Calculated properties

LiTbSe2 (R-3m), (11-20) surface, 4.0 Å thick
functional: SevenNet-0 (machine-learned potential)
surface energy: 0.59 J m⁻²

CaMgAg5 (I-4m2), (100) surface, 10.6 Å film
functional: r2SCAN
surface energy: 1.02 J m⁻²

HfZrAsP (P-6m2), (11-20) surface, 9.2 Å thick
functional: PBEsol
surface energy: 1.91 J m⁻²

Pd2In (C2/m), (110) surface, 14.7 Å film
functional: PBEsol
surface energy: 1.59 J m⁻²

Cs3AgF4 (Immm), (100) surface, 4.0 Å thick
functional: r2SCAN
surface energy: 0.19 J m⁻²

Fe2Pt5Ni3 (P4/mmm), (101) surface, 10.6 Å thick
functional: PBEsol
surface energy: 2.41 J m⁻²

NbW2Mo3 (Cmmm), (010) surface, 19.0 Å thick
functional: HSE06
remark: doubtful: it includes the strain energy of another functional's geometry
surface energy: 4.46 J m⁻²

HfFeRhAl (F-43m), (110) surface, 6.5 Å thick
functional: HSE06
remark: doubtful: it includes the strain energy of another functional's geometry
surface energy: 1.90 J m⁻²

CaCo2As2 (I4/mmm), (101) surface, 11.0 Å thick
functional: PBEsol
surface energy: 1.22 J m⁻²

WFe2Al (P4/mmm), (110) surface, 4.0 Å thick
functional: HSEsol
remark: doubtful: it includes the strain energy of another functional's geometry
surface energy: 1.55 J m⁻²

Sc2Hf3N4 (P-3m1), (10-10) surface, 11.0 Å thick
functional: PBEsol
surface energy: 2.90 J m⁻²

TlTaF6 (R-3m), (11-20) surface, 7.8 Å thick
functional: PBEsol
surface energy: 0.05 J m⁻²

ScPd4Au5 (P-1), (001) surface, 18.2 Å thick
functional: r2SCAN+SOC
remark: doubtful: it includes the strain energy of another functional's geometry
surface energy: 1.37 J m⁻²

AgCu2 (I4/mmm), (101) surface, 10.6 Å film
functional: EAM (force field)
surface energy: 1.19 J m⁻²

YNi2Ga (P63/mmc), (11-20) surface, 10.2 Å thick
functional: PBEsol
surface energy: 1.73 J m⁻²

Ba2Cu3Se2O2 (I4/mmm), (100) surface, 6.0 Å thick
functional: PBEsol
surface energy: 0.76 J m⁻²

SmTiGe (I4/mmm), (100) surface, 4.0 Å thick
functional: PBEsol
surface energy: 1.33 J m⁻²

Y2IrNi (P21/m), (010) surface, 4.1 Å thick
functional: HSE06
remark: doubtful: it includes the strain energy of another functional's geometry
surface energy: 1.39 J m⁻²

CaIr2SiGe (P4/nmm), (100) surface, 8.3 Å thick
functional: LDA
remark: doubtful: it includes the strain energy of another functional's geometry
surface energy: 1.57 J m⁻²

CuIn3 (P21/m), (110) surface, 7.1 Å film
functional: r2SCAN+D4
surface energy: 0.68 J m⁻²

FeB (Pnma), (001) surface, 5.9 Å film
functional: WC
remark: doubtful: it includes the strain energy of another functional's geometry
surface energy: 3.14 J m⁻²

Mg2Ga (R32), (10-10) surface, 6.2 Å thick
functional: MACE-MPA-0 (machine-learned potential)
surface energy: 0.63 J m⁻²

Y5PdCu4 (P4/mmm), (110) surface, 9.7 Å thick
functional: PET-OMat-S (machine-learned potential)
surface energy: 0.86 J m⁻²

RhSn (P63/mmc), (10-10) surface, 10.1 Å thick
functional: MS-B86bl
remark: doubtful: it includes the strain energy of another functional's geometry
surface energy: 1.18 J m⁻²

KSmPdO3 (C2/m), (100) surface, 6.3 Å film
functional: PBEsol+SOC
surface energy: 0.59 J m⁻²

BaMgAu2Al2 (P-3m1), (11-20) surface, 9.0 Å thick
functional: r2SCAN+D4
surface energy: 0.95 J m⁻²

TlI3 (Pnma), (001) surface, 9.6 Å film
functional: HSE06
surface energy: 0.03 J m⁻²

phi-AgIn2 (I4/mcm), (100) surface, 6.8 Å film
functional: PBEsol
surface energy: 0.69 J m⁻²

CdHgS2 (Pna21), (100) surface, 3.6 Å film
functional: PET-MAD-S 1.6 (machine-learned potential)
surface energy: 0.27 J m⁻²

ScPtAgIn (F-43m), (110) surface, 4.7 Å thick
functional: PBEsol
surface energy: 1.20 J m⁻²

TiRhCoZn (F-43m), (110) surface, 6.2 Å thick
functional: PET-OMat-S (machine-learned potential)
surface energy: 1.95 J m⁻²

MgZnSSe (R3m), (11-20) surface, 6.0 Å thick
functional: r2SCAN
surface energy: 0.58 J m⁻²